According to hybrid DFT (HSE06), a V_As defect in the vicinity of the interface between Al₂O₃ and the In-terminated (001) surface of InAs (interface 1 (cation-terminated upper (001) face of InAs under Al₂O₃), 2.0 Å into InAs) (remark: one site in one model; one charge is only metastable; a nearby site is lower; a lower state of another sort isn't counted; includes a wider rearrangement of the stack; the defect moves or rebonds away from this site; this method missed its lab check) has a transition level above valence band of InAs (+1/0) of 1.11 eV and a transition level above valence band of InAs (+1/-1) of 1.07 eV.